Computed values

crystal  space group  theory  result
Bi2O6RhSc  P21/c  r2SCAN  shear modulus G 71.0 GPa; E-modulus 188 GPa; Poisson's ratio (μ) 0.32; mass per unit volume 8.74 g/cc; hydrostatic bulk modulus 178 GPa; universal elastic anisotropy (AU) 0.25
C4H4Br2O2  Pbca  r2SCAN+rVV10  formation energy -0.30 eV atom⁻¹
Au2In3Sr  C2/m  r2SCAN  first-neighbor distance r(Au–Au) 2.77 Å; shortest Au–In bond length 2.79 Å; shortest Sr–Au bond length 3.30 Å
Bi2CaCu2O4Se2  I4/mmm  r2SCAN+rVV10  absorption cross section per unit volume of a small sphere in water from 400 to 700 nm 6.9 μm²/μm³; absorption cross section per unit volume of a small sphere in water from 700 to 1350 nm 20 μm²/μm³